{"compound": "1.6 S-for-O substitutions per nm² on initially bare anatase TiO2(001)", "system": "1.28 nm² surface cell", "method": "HSE06//r2SCAN+rVV10", "remark": "the starting surface has a lower form", "highest occupied energy level in the top half of the slab with respect to vacuum [eV]": -6.61, "E_CBM − E_vac for the slab's top half [eV]": -4.76}
{"compound": "4H-SiC", "system": "Sc–C complex (Sc(Si)–C(i)), 4H polytype, charge 0, spin 1/2, on the quasi-cubic site of Si, about Cs symmetry, nucleus: C with 1 C at 1.29 Å, 1 Si at 1.75 Å and 1 Sc at 2.18 Å, part of the defect, 1.29 Å from the atom with the most spin", "method": "DFT-HSE06", "principal ¹³C hyperfine coupling constant of smallest magnitude [MHz]": 0.27, "¹³C hyperfine principal value A_2 (intermediate in magnitude) [MHz]": 1.88, "A(¹³C) principal value (largest in magnitude) [MHz]": 69.6, "part of the ¹³C hyperfine constant a_iso due to core-electron spin polarization [MHz]": -23.5}
{"compound": "non-crystalline In-Zn oxide of metal composition In:Zn = 1:2", "system": "O atom (bonded to 3 Zn at 1.86 to 1.90 Å), defect-free, melt-quenched sample 6", "method": "LAK on r2SCAN geometries", "remark": "such values missed their lab check; a learned potential made the glass; the sign means little, as η is near 1", "¹⁷O C_Q [MHz]": -2.77}
{"compound": "cubic BAs", "space_group": "F-43m, no. 216", "system": "isotropic in-plane tensile strain, (111) orientation, out-of-plane lattice spacing optimized", "method": "DFT-r2SCAN", "strain energy E_s at biaxial strain ε = 24% [meV/atom]": 980.7}
{"compound": "hydroxylated monoclinic HfO2(001), with 7.6 bridging OH per nm², then modified (added HCl: 5.7 per nm²)", "system": "recoil ejection of H2O from the surface, 1.06 nm² cell, 0 K, one simulation of a 1.915 eV kick along the outward normal to the whole H2O unit, which is anchored by 1 O-Hf bond and whose O sits 1.14 Å below the top atom", "method": "r2SCAN molecular dynamics", "remark": "may be off, as the trajectory didn't conserve energy well", "H2O displacement along the outward normal at t = 11.8 fs [Å]": 0.51, "H2O displacement along the outward normal at t = 26.8 fs [Å]": 1.04, "H2O displacement along the outward normal at t = 43.3 fs [Å]": 1.50, "H2O displacement along the outward normal at t = 64.3 fs [Å]": 2.01, "H2O displacement along the outward normal at t = 89.8 fs [Å]": 2.52}
{"compound": "CH3CH2OH(ads) → CH3CHOH(ads) + H(ads) on Rh(111) at a PF3 precoverage of 3.0 nm⁻²", "system": "surface cell area 1.01 nm²", "method": "r2SCAN+rVV10//rev-vdW-DF2", "remark": "the same calculation in rev-vdW-DF2 missed its lab check on clean surfaces' barriers; the slab's lower magnetic state isn't used", "E_TS − E_IS, with the adsorbed reactant as initial state [eV]": 0.63, "reverse activation barrier from the separately adsorbed products [eV]": 0.88, "ΔE_TS relative to the clean surface (gas-phase reference for both) [eV]": -0.21}
{"compound": "HCl attack on a Sc(OH)F(H2O)-NHSc(OH)2(H2O) cluster representing ScN with Sc–N bond rupture in aqueous medium", "system": "3 additional explicit water molecules, 1 M preassociated etchant, incoming ligand binds to the metal first", "method": "LC-ωPBE-D3(BJ)/SMD//B3LYP-D4", "remark": "this method missed its lab check; the change with temperature is unreliable; the metal has fewer neighbors than in many solids, so may react far more easily than its film; the metal may hold too few waters; ωB97M-V's barriers on metals are below measured ones; forms with a further bridge, which can be much lower, were left out", "log10 of the reaction rate per bond in 1/s from the Eyring equation at 80 °C with the preassociated etchant complex at 1 M": 5.1}
{"compound": "Si_2O≡Si dangling bond near the Si(001)/HfSiO4 interface", "system": "0.7 Å into the Si from interface 1, the upper (001) face of Si against HfSiO4, total charge +1, reaction: Si-H + H in a bond of the channel → bare Si + H2", "method": "DFT-r2SCAN", "remark": "one path at one site in one model; the reactants have a lower arrangement; only H's modes are counted; the same calculation in HSE06 missed its lab check", "vibrational zero-point term in the forward activation barrier for ¹H [eV]": -0.092, "zero-point energy contribution to the forward reaction barrier for deuterium [eV]": -0.065, "zero-point vibrational energy correction to the reverse activation barrier, ordinary hydrogen (¹H) [eV]": -0.019, "ΔZPE of the reverse barrier with deuterium [eV]": -0.013, "zero-point energy correction to the reaction energy, with hydrogen [eV]": -0.073, "zero-point energy correction to the reaction energy, with deuterium [eV]": -0.052}
{"compound": "Pt(001)/P4mm-BaTiO3(001)/Pt(001) junction in short circuit", "system": "t_FE = 17 cation layers, BaO-terminated, film strain ε_xx = ε_yy = -3%, FCC Pt strained to the FE lattice, sharp interfaces, single domain", "method": "r2SCAN+rVV10", "remark": "not checked against measurements", "ratio of the out-of-plane polarization in the middle of the film to that of the bulk [%]": 104}
{"compound": "diffusion of the pair of substitutional P and a vacancy on Si sites in bulk tetragonal WSi2", "method": "DFT-r2SCAN", "remark": "this method missed its lab check", "diffusion barrier [eV]": 0.98}
{"compound": "W(CO)6 on clean Ni(111)", "system": "molecular adsorption, coverage 1.20 nm⁻²", "method": "r2SCAN+rVV10", "remark": "at best metastable, as a reacted form is lower in r2SCAN+rVV10", "adsorbate net charge from Bader analysis [e]": -0.99, "work function change upon adsorption [eV]": 0.21, "absolute value of the Hirshfeld magnetic moment on the adsorbate [μ_B]": 0.11}
{"compound": "the gas-phase protolysis Ir(cod)Cp + CH3OH → Ir(CH3O)(cod) + CpH", "system": "cod: 1,5-cyclooctadiene", "method": "transition-state theory with Eckart tunneling on ωB97M-V//ωB97X-D3(BJ)", "remark": "this method missed its lab check on rates", "common logarithm of the limiting high-pressure reaction probability per collision at 100 °C": -26.1, "common logarithm of the limiting high-pressure reaction probability per collision at 200 °C": -20.4, "common logarithm of the limiting high-pressure reaction probability per collision at 300 °C": -17.0, "common logarithm of the limiting high-pressure reaction probability per collision at 400 °C": -15.1}